First-principles data

| Compound | Functional | Remark | Result |
|---|---|---|---|
| YIr2 (110) [Fd-3m] on top of Rb2ZnCl4 (010) [Pnma] | r²SCAN+rVV10 | - | minimum distance across the interface d_min 2.42 Å; interface dipole Δ 0.40 eV |
| RhGa contact to BP (001) | r²SCAN with HSE06 band edges | this method failed its lab check | n-SBH 1.44 eV; p-SBH 0.51 eV |
| 1L MoS2/Al0.8Ca0.2O1.02N0.25 interface | dielectric-dependent PBE0 | a learned potential made the glass; this method failed its lab check | theoretical gate dielectric bandgap 5.648 eV |
| amorphous Si0.7Zr0.3O1.45N0.36 on monolayer WSe2 | dielectric-dependent PBE0 | a learned potential made the glass; this method failed its lab check | theoretical gate dielectric bandgap 6.489 eV |
| Pt2Ge contact to GaN (0001) | r²SCAN with HSE06 band edges | this method failed its lab check | n-SBH 0.88 eV; p-SBH 2.27 eV |
| Hf (0001)/NaF (001) interface | r²SCAN+rVV10 | - | interface distance d_int 2.48 Å |
| crystalline Ni deposited on Al2O3, interfacial oxygen 2 nm⁻² | DFT-r2SCAN | a learned potential made the glass; this method failed its lab check | gate electrode EWF 5.204 eV |
| Re (0001)/Si2N2O (110) interface | r²SCAN+rVV10 | this method failed its lab check | reversible work per unit area to separate the interface into two free surfaces 2.20 J/m2; work of adhesion (limited to the metal's work of cohesion) 2.20 J/m2; contact angle 108 deg |
| P6222 NbSi2(0001) on F-43m CdSe(110) | r²SCAN+rVV10 with HSE06 band edges | this method failed a lab check: a barrier's change between two metals on one substrate | n-SBH 0.06 eV; p-SBH 1.33 eV |
| TaNi3 contact to ZnTe (110) | DFT-r2SCAN | - | specific interfacial energy 1.30 J/m2 |
| amorphous Dy0.9Si0.1O1.55 on 4H-SiC | r²SCAN with hybrid band edges | a learned potential made the glass; this method failed a lab check: barrier for electrons; 4f levels left out | electron injection barrier 0.366 eV |
| crystalline V3Hf deposited on HfO2, interfacial oxygen 7 nm⁻² | r²SCAN with HSE06 band edges | a learned potential made the glass; doubtful | p-SBH 4.271 eV |